Within r2SCAN+rVV10, the reaction GeH3SiH3(g) → GeH2SiH3* + H* (dissociative adsorption) at two bonded surface atoms (bare Si and bare Si) on silicon (110) passivated with hydrogen except at the sites involved (1.25 nm² cell) (remark: so low a frequency is only rough) is found to have an imaginary wavenumber of the transition state (lower limit) of 192 cm^-1.

Within r2SCAN+rVV10, the reaction O-H* + SiCl4 → O-SiCl3* + HCl (first ligand exchange) on amorphous SiO2 surface bearing 4.1 OH groups per nm² (1.45 nm² cell) (remark: one patch of a glass that a learned potential made) is found to have a lower bound on ν‡ (imaginary mode, absolute value) of 45 cm^-1.